DFT results

Calculations on a substitutional Bi impurity at the Te site (site 4 of 4) in Ge7S2SeTe4 (space group Cm, No. 8) (1 out of 12) with HSE06 yield a calculated energy gap between occupied and unoccupied states of 0.000 eV. With HSE06+D3(BJ), we obtain for I4ORbV (space group C2/m, No. 12) a calculated electronic band gap of 0.00 eV.